surface reaction Si(CH3)3(OC(CH3)(CHC(CH3)(O)))(ads) → acac(ads) + Si(CH3)3(ads) on Ir(111), acac: acetylacetonate
functional: rev-vdW-DF2
breaking O-Si bond distance at the TS: 2.12 angstrom
imaginary frequency of the transition state (magnitude, rigid slab): 176 1/cm
net QTAIM charge on the adsorbate in the transition state: -0.23 e
ZPE(TS) − ZPE(reactant state): -0.04 eV

dissociation of SiH2OCH(CH2N(CH3)2)(CH3)* into dmap* and SiH2* on Ni/Si-terminated NiSi(111), dmap: 1-dimethylamino-2-propoxide
functional: rev-vdW-DF2
breaking O-Si bond distance at the TS: 2.24 angstrom
imaginary frequency of the transition state (magnitude, rigid slab): 124 1/cm
net QTAIM charge on the adsorbate in the transition state: -0.44 e
ZPE(TS) − ZPE(reactant state): -0.03 eV

the reaction SiH3OH* → SiH3* + OH* on Si-terminated Mo3Si(110)
functional: rev-vdW-DF2
breaking O-Si bond distance at the TS: 2.52 angstrom
imaginary frequency of the transition state (magnitude, rigid slab): 82 1/cm
net QTAIM charge on the adsorbate in the transition state: -0.97 e
ZPE(TS) − ZPE(reactant state): -0.05 eV

decomposition of adsorbed SiH2OH to adsorbed SiH2 and adsorbed OH on the Mo(111) surface
functional: rev-vdW-DF2
breaking O-Si bond distance at the TS: 2.56 angstrom
imaginary frequency of the transition state (magnitude, rigid slab): 155 1/cm
net QTAIM charge on the adsorbate in the transition state: -0.94 e
ZPE(TS) − ZPE(reactant state): -0.08 eV

SiHOH(a) → OH(a) + SiH(a) at the Si-terminated MoSi2(112) surface, tetragonal polymorph
functional: rev-vdW-DF2
breaking O-Si bond distance at the TS: 1.77 angstrom
imaginary frequency of the transition state (magnitude, rigid slab): 119 1/cm
net QTAIM charge on the adsorbate in the transition state: -0.15 e
ZPE(TS) − ZPE(reactant state): -0.02 eV

the reaction SiClOC(CH3)(CHC(CH3)(O))* → acac* + SiCl* on Si-terminated PtSi(011) (axes b < a < c), acac: acetylacetonate
functional: rev-vdW-DF2
remark: the barrier may be too low, as DFT didn't follow the whole path
breaking O-Si bond distance at the TS: 2.90 angstrom
imaginary frequency of the transition state (magnitude, rigid slab): 51 1/cm
net QTAIM charge on the adsorbate in the transition state: -0.70 e
ZPE(TS) − ZPE(reactant state): -0.05 eV

SiH2OCH(CH3)2* dissociation to CH3CH(CH3)O* + SiH2* on Si-terminated TiSi2 (C54) (111)
functional: rev-vdW-DF2
breaking O-Si bond distance at the TS: 2.69 angstrom
imaginary frequency of the transition state (magnitude, rigid slab): 25 1/cm
net QTAIM charge on the adsorbate in the transition state: -0.82 e
ZPE(TS) − ZPE(reactant state): -0.05 eV